DFT results

Task: estimate the SevenNet-0 (machine-learned potential) result for tetragonal Cs3CoBr5 (I4/mcm, #140) (-1% biaxial strain in the (001) plane).
Answer: energy relative to the unstrained cell 0.331 meV/atom and mean in-plane stress, positive in tension -0.125 GPa

Task: estimate the DFT (PBEsol) result for wurtzite indium(III) arsenide (P63mc, #186) (-0.5% biaxial strain in the (0001) plane).
Answer: energy relative to the unstrained cell 0.706 meV/atom and mean in-plane stress, positive in tension -0.607 GPa